harmonic transition-state theory on r2SCAN+rVV10//rev-vdW-DF2 run on the reaction AlH(CH3)2* → Al(CH3)2* + H* on Al/Ir-terminated IrAl(110) precovered with 9.8 F per nm², 1.02 nm² cell (remark: the same calculation in rev-vdW-DF2 missed its lab check on clean surfaces' barriers; the surface itself rearranges; an adsorbed state may be short-lived; the layer has a lower arrangement that the search missed; the saddle has no imaginary mode on a rigid slab; the layer rearranges into a higher form than its reference, and a lower one may exist; the search may have missed a lower arrangement of the layer; may include a further rebuilding of the surface) finished: log10 of the reverse reaction rate per site in s⁻¹ at unit coverages and 300 °C = 9.8
hybrid DFT (HSE06) run on polar orthorhombic HfO2 (space group Pca2_1) with 3.12% of the cations replaced by Al and 1.56% of the anions replaced by H, stress-free, one quasi-random Hf31AlO63H cell finished: average clamped static dielectric constant = 20.9, ε11^S (static, a = long axis) = 18.3, b-axis static k value at fixed strain = 22.7, low-frequency dielectric constant along [001], the polar axis, at constant strain = 21.8
rev-vdW-DF2 run on I-precovered (5.9 atoms/nm²), Si-terminated C54-TiSi2(111) with adsorbed Si2H6, 1.36 nm² cell (remark: this method missed its lab check on clean surfaces; an adsorbed state may be short-lived; the layer has a lower arrangement that the search missed; it binds differently on the clean surface) finished: shift in adsorption energy vs. the clean surface (positive if weaker) = 0.19 eV
harmonic transition-state theory on r2SCAN+rVV10//rev-vdW-DF2 run on CH3CH2OH* dissociation to CH3CH2O* + H* on CH2CHCH2/Ir(111) with 2.9 CH2CHCH2 species/nm², 1.03 nm² cell (remark: the same calculation in rev-vdW-DF2 missed its lab check on clean surfaces' barriers; the layer rearranges into a higher form than its reference, and a lower one may exist) finished: log10 of the reverse reaction rate per site in s⁻¹ at unit coverages and 300 °C = 6.8
r2SCAN+rVV10 run on Zn on Sn's site beside a vacancy of S in free-standing monolayer 1T-SnS2 (remark: one charge is never the lowest in HSE06 (negative U); such values missed their lab check) finished: (+1/0) CTL above the VBM = 0.15 eV, (+1/0) CTL below the CBM = 1.81 eV, (+1/0) charge transition level relative to the vacuum level = -6.97 eV
HSE06 on r2SCAN geometries run on amorphous In-Ga-Zn oxide (In:Ga:Zn = 3:2:1), O atom (bonded to 2 In and 1 Ga; 2.84 Å from the defect) at an O vacancy holding one H (charge -1; as H on metal; the missing O was bonded to 2 In and 2 Ga; nearest metals Ga at 1.6 Å, Ga at 1.7 Å, In at 2.5 Å, In at 2.9 Å and In at 3.5 Å) (remark: such values missed their lab check; a learned potential made the glass; metals trap two of the electrons, and in HSE06 such forms are almost never as stable as charge +1; includes a lasting rearrangement of the glass) finished: ¹⁷O C_Q = 3.72 MHz
HISS run on intact Al–O bond near the amorphous Al2O3/amorphous SiO2 interface, 0.1 Å into the amorphous Al2O3 from interface 2, total charge 0, reaction: Al-O + H2 → Al-H + H-O (remark: one path at one site in one model; the bonds that change differ from those named; not checked against measurements) finished: ΔE = E_final − E_initial = 0.88 eV
r2SCAN+rVV10 run on hydrogen interstitial (H_i) in the vicinity of the monolayer MoS2/a-SiO2 interface, 0.4 Å into the monolayer MoS2 from interface 1, bonded to 1 O at charge +1, bonded to 1 H at charge -1 (remark: one site in one model; includes a wider rearrangement of the stack; the defect moves or rebonds away from this site; its depth differs with its charge; the same calculation in HSE06 missed its lab check) finished: effective U for charge state 0 = -0.52 eV
DFT-PBEsol run on OH-terminated α-cristobalite SiO2(101) with 4.9 single Si-OH groups per nm², band of the Si-O stretch of OH bonded to Si (mixed with the bend of OH bonded to Si; motion of the slab's own bonds; the higher in wavenumber of 2 such; one mode per cell) at the reacting site before the step O-H* + Ir(MeCp)(chd) → O-Ir(chd)* + MeCpH (chd = 1,3-cyclohexadiene), 1.6 nm² cell (remark: not checked against measurements) finished: out-of-plane IR intensity per cell = 9.4 km/mol
LAK on r2SCAN geometries run on amorphous Ga2O3, O atom (neighbours Ga at 1.82 Å (which has 4 O), Ga at 1.85 Å (3 O), Ga at 2.18 Å (5 O); 2.17 Å from the defect) at an O vacancy with one H 3.4 Å away (charge 0; as H on metal; the missing O was bonded to 3 Ga; the metals nearest to the vacant site are Ga at 2.2 Å, Ga at 2.4 Å, Ga at 2.6 Å, Ga at 3.1 Å and Ga at 3.3 Å) (remark: a learned potential made the glass; this form is never the stable one in HSE06) finished: s-projected atomic spin population (PAW sphere) = 0.005 electrons, p-electron spin moment of the atom within its PAW sphere = 0.055 electrons
RPBE//rev-vdW-DF2 run on Al(dmap)Cl2 adsorbed on Al-terminated NiAl(100), dmap: 1-dimethylamino-2-propoxide (remark: the same calculation in rev-vdW-DF2 missed its lab check) finished: surface binding energy of the adsorbate, Eb (negative if bound) = -1.01 eV, E_f vs. Al(s), CH4(g), H2O(g), NH3(g), HCl(g) and H2(g) = 1.09 eV
DFT (r2SCAN) run on amorphous In-Ga-Zn oxide (In:Ga:Zn = 5:1:3), O atom (bonded to 1 In, 1 Ga and 2 Zn at 1.85 to 2.17 Å) (the higher in coupling of 2 such), defect-free, quenched sample 5 (remark: such values missed their lab check; a learned potential made the glass) finished: ¹⁷O C_Q = -2.07 MHz, asymmetry parameter of the nuclear quadrupole interaction = 0.55